With LAK with a full core hole on r2SCAN geometries, we obtain for an O atom (neighbours In at 2.06 Å (which has 6 O), In at 2.07 Å (5 O), In at 2.09 Å (5 O)) in InGaZnO4 quenched into the amorphous state at 3 K ps⁻¹ (defect-free quenched configuration #2, spectral broadening 1 eV, measured ZnO peak used as the energy calibration standard) (remark: such values missed their lab check; a learned potential made the glass) an onset of the O K-edge absorption (where the cross-section reaches 0.25 Mb) of 531.44 eV, a centroid of the O K-edge absorption (over 528 to 548 eV) of 538.38 eV, a peak energy of the O K-edge absorption (1st of 5 peaks) of 532.8 eV, a peak energy of the O K-edge absorption (2nd of 5 peaks) of 534.7 eV, a peak energy of the O K-edge absorption (3rd of 5 peaks) of 538.3 eV and a peak energy of the O K-edge absorption (4th of 5 peaks) of 542.2 eV.
With r2SCAN+rVV10//rev-vdW-DF2, we obtain for *CH3CHCH → *CH3CCH + *H over Co(0001) (remark: the same calculation in rev-vdW-DF2 missed its lab check) an activation barrier from the adsorbed reactant of 0.09 eV.
With RPBE ΔSCF on r2SCAN+rVV10 geometries, we obtain for an N atom (bonded to 2 N, and to Ti of the surface) of intact adsorbed benzotriazole on clean TiN(100) surface (at a coverage of 0.86/nm²) (remark: its lab check passed, but had no case like this) a core-level N 1s binding energy (from the Fermi level, calibrated to one measured line) of 399.65 eV and a core-level N 1s binding-energy shift (relative to the substrate's own line) of 2.43 eV.
Calculations on Si–O bond cleavage in Si(OSiH3)2(OH)-OH (a cluster model of SiO2) by HF2⁻ in aqueous solution (associative attack at 1 molar etchant, with 3 more water molecules included explicitly) with ωB97M-V/SMD//B3LYP-D4 (remark: this method missed its lab check) yield a Gibbs energy barrier at 25 °C (largest rise from the reactants or any minimum reached first) of 49.2 kJ/mol, a log10 of the Eyring rate per bond in s⁻¹ (25 °C, 1 mol/L of etchant) of 4.2 and a log10 of the second-order Eyring rate constant per bond in L mol⁻¹ s⁻¹ (25 °C, dilute limit) of 4.2.
With HSE06 ΔSCF on r2SCAN+rVV10 geometries, we obtain for a Cl atom (in Cl3HMoO; bonded to Mo; one of 3 alike) of the adsorbed product of the step O-MoCl4* + H2O → O-MoCl3(OH)* + HCl (earlier: MoCl5 binds at O-H and loses Cl as HCl) on (101) surface of α-cristobalite SiO2 with a single-silanol density of 4.9 nm⁻² (at a coverage of 0.61/nm²) (remark: not checked against measurements; the product may have lower forms) a core-level Cl 2p3/2 binding-energy shift (relative to Cl bonded to H in gaseous HCl) of -2.70 eV.
Calculations on the reaction Ti(CH3)2Cp2(g) + 3 [Al(CH3)2Cl]2(g) + 13/2 H2(g) → Al3Ti(s) + 3 Al(CH3)Cl2(g) + 2 CpH(g) + 11 CH4(g) with RPBE//rev-vdW-DF2 (remark: this method missed its lab check, putting depositions too far uphill) yield an electronic reaction energy of -4.85 eV, a reaction free energy with each gas at 1 bar (200 °C) of -7.59 eV, a reaction free energy with each gas at 1 bar (300 °C) of -8.31 eV and a reaction free energy with each gas at 1 bar (400 °C) of -8.98 eV.
With transition-state theory on ωB97M-V//r2SCAN+rVV10, we obtain for the reaction C4H10O3P* + H* → C4H10 + HO3P* at a full inhibitor layer of butylphosphonic acid (bound by BuPO3H2 + OH* → PC4H10O3* + H2O; 3.3 per nm²) on a-HfO2 slab with 6.7 surface OH per nm² (slab cell with a surface area of 1.19 nm²) (remark: r2SCAN+rVV10 missed its lab check on layers' densities and losses; one patch of a glass that a learned potential made; other bonds change too; the loss may only thin the layer; with estimated vibrations) a log10 of the net rate per site in s⁻¹, ignoring competing reactions (150 °C) of -32.1, a log10 of the net rate per site in s⁻¹, ignoring competing reactions (250 °C) of -23.3, a log10 of the net rate per site in s⁻¹, ignoring competing reactions (350 °C) of -17.3 and a log10 of the net rate per site in s⁻¹, ignoring competing reactions (450 °C) of -13.0.
Calculations on Ru(NH3)3(H2O)3²⁺ (aq) (octahedral, S = 0) with B3LYP-D4/C-PCM with no outer waters yield a bond length from Ru to ammonia of 2.104 Å and a bond length from Ru to water of 2.198 Å.
With r2SCAN+rVV10, we obtain for the reaction Ni(py)* + pyridine(g) → Ni(py)2* (py = pyridine) at a top Ni atom (originally bonded to 5 Cl) on (10-14) NiCl2 surface (A = 1.44 nm² per surface cell) (remark: not checked against measurements) a reaction energy of the ligand's uptake of -0.01 eV.
With r2SCAN+rVV10, we obtain for t-ZrO2 (space group P42/nmc) with 12.5% Mo on the cation sublattice and 6.25% compensating cation vacancies per cation site (no applied stress, one SQS realization with cell contents Zr26Mo4O64) (remark: the tetragonal cell is distorted, and is tetragonal only on average) an effective coordination number of Mo of 4.6, a mean bond length of Mo of 1.838 Å, an effective coordination number of Zr of 6.6, a mean bond length of Zr of 2.147 Å, an effective coordination number of O of 2.8 and a mean bond length of O of 2.072 Å.
With TASK, we obtain for near-interface oxygen vacancy in a-SiO2/a-InGaZnO4, structural model 2 (1.8 Å into the a-SiO2 from interface 2) (remark: one site in one model; the same calculation in HSE06 missed its lab check) a transition level above valence band of amorphous InGaZnO4 (+2/0) of 1.84 eV.
With HSE06+rVV10 on r2SCAN+rVV10 geometries, we obtain for one Ru atom on free-standing pristine monolayer 1H-MoS2, at 4% biaxial tension (where it lands, in a periodic sheet of 81 atoms) a highest filled level relative to the vacuum (on the atom's side) of -5.50 eV and a lowest empty level relative to the vacuum (on the atom's side) of -4.68 eV.
Calculations on the reaction MoH(Cp)* → MoH* + (Cp)* on Mo(321) with r2SCAN+rVV10//rev-vdW-DF2 (remark: the same calculation in rev-vdW-DF2 missed its lab check; only an estimate, as no saddle converged) yield an activation barrier from the adsorbed reactant of 1.44 eV.
With hybrid DFT (HSE06), we obtain for HfO2 in the tetragonal P42/nmc phase with 6.25% gadolinium and 6.25% tantalum substitution on the cation sublattice (no applied stress, one SQS realization with cell contents Hf28Gd2Ta2O64) (remark: not checked against measurements; the tetragonal cell is distorted, and is tetragonal only on average) a shortest edge of the pseudocubic cell of 5.083 Å, a middle edge of the pseudocubic cell of 5.101 Å and a longest edge of the pseudocubic cell of 5.228 Å.
Calculations on Nb-site V at the energy barrier top for 1/2[1-11] shear on (110) in Nb (Im-3m) with DFT (r2SCAN) yield a magnetic moment of V (on the site nearest the fault plane) of 1.30 μB and a magnetic moment of V (far from the fault) of 1.56 μB.
With transition-state theory on optB88-vdW//r2SCAN+rVV10, we obtain for the reaction Hf(NEtMe)4 → Hf(NEtMe)3* + NEtMe* (Hf(NEtMe)4 = tetrakis(ethylmethylamido)hafnium) at a full inhibitor layer of butylphosphonic acid (bound by BuPO3H2 → PC4H10O3* + ½ H2; 5.4 per nm²) on bare Cu(111) (1.48 nm² cell, gas at 10 Pa) (remark: not checked against measurements; a surface atom is drawn up, over an unknown barrier; from a constrained structure, not a true saddle; its electronic state is in doubt; with estimated vibrations) a log10 of the rate constant of the reaction from the adsorbed state in s⁻¹ (250 °C) of -22.7.
Calculations on Bi on Ga's site in zinc-blende GaAs (F-43m) with DD-RSH-CAM (remark: unreliable, as a larger cell changes the relaxation energy greatly) yield a mean phonon energy (hole capture at charge 0) of 19 meV.
Calculations on wurtzite MgTe, 180° domain wall, (21-30) wall plane (IDB* domain wall, kink-to-kink distance 2½ cells, elementary step carried by the kinks already present) with r2SCAN+rVV10 yield a mean bond length of Mg (inside a domain) of 2.789 Å, a mean bond length of Mg (at the wall) of 2.788 Å and a mean bond length of Mg (at the moving wall's transition state) of 2.782 Å.
With hybrid DFT (HSE06), we obtain for an N dangling bond (backed by two Si) near the interface of Si3N4 on Si(001) (1.4 Å into the amorphous Si3N4 from interface 2) (remark: one site in one model; shallow levels aren't counted) a stable charge across the gap of Si of -1 e.
Calculations on an In atom (with a share of the trapped electrons; neighbours O at 2.06, 2.07, 2.26 and 2.32 Å; nearest metal In at 2.92 Å; 5.35 Å from the defect) at interstitial H (charge -1; as a hydroxyl; nearest metals In at 2.5 Å, In at 2.6 Å, In at 2.6 Å, Ga at 2.9 Å and In at 3.0 Å) in amorphous 1:2:1 indium-gallium-zinc oxide with DFT (r2SCAN) (remark: a learned potential made the glass; it may ionize in a larger cell; metals trap two of the electrons, and in HSE06 such forms are almost never as stable as charge +1; includes a lasting rearrangement of the glass) yield a gain of s electrons in the atom's sphere (relative to the same atom without the defect) of 0.11.
Calculations on the reaction C2H6* → 2 CH3* on Al-terminated RuAl(100) with r2SCAN+rVV10//rev-vdW-DF2 (remark: not checked against measurements) yield a reaction energy (each species adsorbed separately) of -0.14 eV.
With hybrid DFT (HSE06), we obtain for an In_Al center in zinc blende AlAs (F-43m) (charge-neutral) an on-site force constant of In (in any direction) of 9.5 eV/Å².
Calculations on a Cl_i center in ScAl7N8 (Cm) (ordered phase of the alloy) with DD-RSH-CAM (remark: a lower state may be missing; not converged with the cell's size; a charge may not be stable; the carriers may be the host's own; the guest may have taken a host atom's site; this method missed its lab check) yield a transition level above valence band (+4/+3) of 0.19 eV and a transition level below conduction band (+4/+3) of 5.82 eV.
Calculations on a coherent rutile TiO2/HfO2 multilayer with periodic (100) stacking (alternating 3 and 3 cation layers, zero stress, space group P2, axes of the ideal rutile cell) with DFT-PBEsol (remark: not checked against measurements) yield a lattice constant a of 4.709 Å, a lattice constant b of 4.697 Å, a lattice constant c of 3.123 Å, a volume per formula unit of 34.54 Å³ and a largest deviation of a cell angle from 90° of 0.4 degrees.
With DFT-PBEsol, we obtain for Li-B codoped zincblende ZnO with 16.7% and 16.7% of the cations replaced, respectively (no applied stress, one SQS realization with cell contents Zn32Li8B8O48) (remark: not checked against measurements) an energy relative to the wurtzite phase of -5.0 meV per formula unit.
Calculations on the gas-phase dissociation InMe2(Me-amd)⁻ (rearranged) → InMe(Me-amd) + CH3⁻ (Me-amd: N,N'-dimethylacetamidinato) with ωB97M-V//ωB97X-D3(BJ) (remark: not checked against measurements; the ion is at best metastable) yield a dissociation energy at 0 K of 2.40 eV.
Calculations on slip by 1/2[1-11] on (110) in CoAl (Pm-3m) (under 3% tensile strain along the plane's normal, counting the work against that constant stress) with LDA on r2SCAN geometries (remark: not checked against measurements) yield a unstable stacking fault energy (relaxed only along the normal) of 1226 mJ/m² and a fault energy after the whole slip (relaxed only along the normal) of 1168 mJ/m².
With LAK on r2SCAN geometries, we obtain for an O atom (neighbours Ga at 1.86 Å (which has 4 O), Ga at 1.90 Å (4 O), Ga at 2.08 Å (5 O); 1.71 Å from the defect) at an O vacancy (charge +1; the missing O was bonded to 2 Ga and 1 Zn; nearest metals Ga at 1.7 Å, Ga at 2.5 Å, Zn at 2.8 Å, Ga at 3.4 Å and Ga at 3.6 Å) in non-crystalline Ga-Zn oxide of metal composition Ga:Zn = 5:1 (remark: a learned potential made the glass; it may ionize in a larger cell; this form is never the stable one in HSE06) a net s spin on the atom (in its PAW sphere) of 0.014 electrons and a net p spin on the atom (in its PAW sphere) of 0.045 electrons.
With RPBE//rev-vdW-DF2, we obtain for the reaction Ni(acac)* → Ni* + acac* on Ni(111) (acac: acetylacetonate) an activation barrier from the adsorbed reactant of 1.74 eV.
Calculations on a Cl_C center in cubic diamond (C) (charge +1, spin 1, about C2v symmetry, nucleus: Cl with 4 C at 1.69 to 2.03 Å, part of the defect, 2.03 Å from the atom with the most spin) with hybrid DFT (HSE06) (remark: the sign means little, as η is near 1) yield a quadrupole coupling eQVzz/h of ³⁵Cl of 53.6 MHz and a field-gradient asymmetry η of 0.93.
Calculations on SiH2I(ads) → SiHI(ads) + H(ads) on Si-terminated CoSi2(111) with RPBE//rev-vdW-DF2 yield an activation barrier from the adsorbed reactant of 0.19 eV.
Calculations on the reaction Sc(CH3NC(CH3)NCH2)* → Sc* + CH3NC(CH3)NCH2* on Sc/Si-terminated ScSi(010) (axes c < a < b) with RPBE//rev-vdW-DF2 (remark: the program warned about an electronic state) yield an activation barrier from the adsorbed reactant of 1.56 eV.